Calculated properties

rhombohedral V3W3Ge2 in R32; PET-OMat-S (machine-learned potential); Hill-averaged shear modulus G_H: 109.5 GPa; VRH Young's modulus: 281.1 GPa; stiffness matrix element C11: 357.5 GPa; stiffness matrix element C12: 141.1 GPa; stiffness matrix element C13: 149.6 GPa; stiffness matrix element C33: 349.2 GPa
hexagonal Ti2PtCuAl2(11-20) surface in P-6m2, 6.5 Å thick film; WC; calculated energy gap: 0.00 eV
trigonal PtAg2 in P-3m1; DFT-r2SCAN; calculated energy gap: 0.00 eV
monoclinic Ti2PdPt in C2/m; PET-OMAD-S (machine-learned potential); enthalpy of formation: -0.77 eV atom⁻¹
orthorhombic CdP2 in Pna2_1, Ni incorporated on the Cd sublattice, site fraction 1/8; DFT (LDA); calculated largest energy gap near the Fermi level: 0.767 eV; calculated energy of the lowest unoccupied state relative to the highest occupied state: 0.126 eV; vs expt.: undoped CdP2 (phase not stated): band gap 1.93 eV (approximate)
orthorhombic SrCaIr2In8 in Pmm2; r²SCAN+rVV10; calculated energy gap: 0.00 eV
orthorhombic Mg2SnSiN4 in P222_1; DFT-PBEsol; enthalpy of formation: -0.80 eV atom⁻¹
rhombohedral Ta6Fe7 in R-3m; DFT-PBEsol; enthalpy of formation: -0.25 eV atom⁻¹
rhombohedral In3AlP4(11-20) surface in R-3m, 3.8 Å thick film; DFT-PBEsol; density of states N(E) averaged over approximately E_F ± 0.2 eV: 0.285 states/eV per atom
hexagonal Mg3La in P6_3/mmc; DFT-HSE06; density of states N(E) averaged over approximately E_F ± 0.2 eV: 0.745 states/eV per atom
CaNiPd3Ga6 in P-6m2; r²SCAN+rVV10; density of states N(E) averaged over approximately E_F ± 0.4 eV: 0.339 states/eV per atom
trigonal HfZrSSe3 in P3m1, neutral O interstitial defect, 48-atom supercell, referenced to the pure elements; rVV10; defect formation energy: -1.79 eV
rhombohedral FrOsF6 in R-3; DFT-PBEsol; length of lattice vector a: 8.081 Å; lattice constant c: 8.190 Å
trigonal MgZn5S5Se in P3m1, neutral Se on the S site (site 5 of 5), 48 atoms per supercell; DFT-HSE06; average outward movement of the atoms coordinating the defect site: 0.077 Å; largest host-atom relaxation distance: 0.088 Å
TiRuGe in Pnma, As substituting for Ge, 1 in 8; DFT-HSE06; substitutional energy: -0.28 eV
monoclinic HfZr2S2Te4 in Cm; r²SCAN+D3(BJ); mean atomic volume: 28.5 Å^3/atom
ScTiSnN in P63mc, (10-10) surface, 13.7 Å film; DFT-HSE06; work function φ: 3.49 eV
hexagonal MnPt3(0001) surface in P6_3/mmc, 4.5 Å thick film; DFT-PBEsol; mean nearest-neighbour (NN) spacing: 2.691 Å; film thickness measured between the outermost atomic centers: 2.273 Å; shortest interatomic distance d_min: 2.681 Å
orthorhombic PtAgCuAl3 in Pmm2, neutral Al vacancy (site 1 of 3), 24-atom supercell, referenced to the pure elements; DFT-r2SCAN (remark: doubtful); defect formation energy: 2.44 eV
rhombohedral BaTiH4(11-20) surface in R-3m, 6.9 Å thick film; DFT-PBEsol; γ_surf: 0.03 J/m2
rhombohedral Ag4CoIr3Te8 in R-3m; DFT-PBEsol; B_0: 73 GPa
ZrIrSi in Pnma; DFT-r2SCAN; density of states N(E) averaged over approximately E_F ± 0.4 eV: 0.501 states/eV per atom; Hill-averaged shear modulus G_H: 120.1 GPa; VRH Young's modulus: 303.7 GPa; Poisson's ratio ν_H in the Hill approximation: 0.265; speed of sound (longitudinal, polycrystalline): 5.907 km/s; S-wave velocity of the polycrystalline material: 3.341 km/s
rock-salt InTe, Sb incorporated on the In sublattice, 6.25% Sb doping; DFT-r2SCAN (remark: doubtful: the k-mesh, or the interpolation on it, may be too coarse); mean dopant-site bond length (CN = 6): 3.126 Å; relative change in mean atomic volume: 0.613 %
Li2MnTeO6 in C2, neutral Li vacancy (6-fold site), 30-atom cell; PBEsol+DMFT; largest paramagnetic-state d-shell local moment at long times: 2.906 Bohr magnetons; instantaneous d-shell moment (maximum over sites): 3.131 Bohr magnetons